V_O with added Cl near the a-HfO2/a-InGa3Zn2O8 interface, 0.2 Å into the a-HfO2 from interface 1; HISS (remark: one site in one model; includes a wider rearrangement of the stack; a lower structure may be missing; not checked against measurements); binding energy Eb referenced to an isolated Cl atom, positive for a bound state, for the Fermi level at the valence band maximum of amorphous InGa3Zn2O8: -1.18 eV; chlorine binding energy (positive when bound, relative to the free atom) for a midgap Fermi level in amorphous InGa3Zn2O8: 0.72 eV; binding energy of Cl relative to a free Cl atom (positive if bound), Fermi level at the CBM of amorphous InGa3Zn2O8: 2.63 eV
Si dangling bond (backed by three O) with added Cl near the interface of nitrided SiO2 on Si(001), 5.9 Å into the a-SiO2 from interface 1; HISS (remark: one site in one model; the site was built around H, so may be tight; a lower structure may be missing; not checked against measurements); energy required to remove the Cl atom to a free neutral atom at fixed defect charge 0: 3.76 eV; Cl detachment energy to a free atom (electron chemical potential at the Si valence band top, positive if bound): 3.37 eV; binding energy relative to an isolated Cl atom with the Fermi level at Si midgap (positive = bound): 3.76 eV; chlorine binding energy referenced to the free atom for a Fermi level at the silicon conduction band edge (positive when bound): 3.76 eV
V_O with added Cl near the a-HfO2/a-In2O3 interface, 1.0 Å into the a-HfO2 from interface 1; DFT-HSE06 (remark: one site in one model; a lower structure may be missing; includes a wider rearrangement of the stack; not checked against measurements); binding energy Eb referenced to an isolated Cl atom, positive for a bound state, for the Fermi level at the valence band maximum of amorphous In2O3: 2.72 eV
V_O with added Cl near the a-HfO2/a-In3GaZn2O8 interface, 0.5 Å into the a-In3GaZn2O8 from interface 1; DFT-r2SCAN (remark: one site in one model; not checked against measurements); energy required to remove the Cl atom to a free neutral atom at fixed defect charge +1: 3.91 eV; binding energy of Cl relative to a free Cl atom (positive if bound), Fermi level at the CBM of amorphous In3GaZn2O8: 3.04 eV
a Si dangling bond (backed by two Si and one O) with added Cl near the interface of HfO2/SiO2 on Si(001), 0.6 Å into the Si from interface 1, the upper (001) face of Si against SiO2; DFT-HSE06 (remark: one site in one model; the site was built around H, so may be tight; a lower structure may be missing; not checked against measurements); energy required to remove the Cl atom to a free neutral atom at fixed defect charge 0: 3.81 eV; Cl detachment energy to a free atom (electron chemical potential at the Si valence band top, positive if bound): 3.41 eV; binding energy relative to an isolated Cl atom with the Fermi level at Si midgap (positive = bound): 3.81 eV; chlorine binding energy referenced to the free atom for a Fermi level at the silicon conduction band edge (positive when bound): 3.81 eV
Si dangling bond (backed by two Ge and one O) with added Cl near the interface of HfO2/SiO2 on Si0.75Ge0.25(001) strained to Si, 0.4 Å into the Si0.75Ge0.25 from interface 4, lower (001) face of Si0.75Ge0.25 against SiO2; DFT-HSE06 (remark: one site in one model; the site was built around H, so may be tight; a lower structure may be missing; not checked against measurements); energy required to remove the Cl atom to a free neutral atom at fixed defect charge 0: 4.35 eV; Eb vs. free Cl atom (EF = EV of Si0.75Ge0.25, positive when bound): 4.35 eV; Cl binding energy Eb (free-atom reference, positive if bound, EF at Si0.75Ge0.25 midgap): 4.35 eV; Eb vs. free Cl atom (EF = Ec of Si0.75Ge0.25, > 0 if bound): 4.13 eV
O vacancy with added Cl near the interface of orthorhombic Hf0.5Zr0.5O2(100) on amorphous SiO2, depth into orthorhombic Hf0.5Zr0.5O2 from interface 1: 0.3 Å; DFT-HSE06 (remark: one site in one model; includes a wider rearrangement of the stack; not checked against measurements); energy required to remove the Cl atom to a free neutral atom at fixed defect charge +2: -0.05 eV; energy required to remove the Cl atom to a free neutral atom at fixed defect charge +1: 3.86 eV; energy required to remove the Cl atom to a free neutral atom at fixed defect charge 0: 1.71 eV; energy required to remove the Cl atom to a free neutral atom at fixed defect charge -1: 2.86 eV; binding energy (positive if bound) relative to a free Cl atom (Fermi level at mid-gap of orthorhombic Hf0.5Zr0.5O2): 2.00 eV; binding energy (positive if bound) relative to a free Cl atom (Fermi level at the CBM of orthorhombic Hf0.5Zr0.5O2): 2.34 eV
an O vacancy with added Cl near the interface of amorphous HfO2 on amorphous InGaZn4O7, 0.2 Å into the amorphous HfO2 from interface 1; HISS (remark: one site in one model; includes a wider rearrangement of the stack; not checked against measurements); energy required to remove the Cl atom to a free neutral atom at fixed defect charge +1: 4.47 eV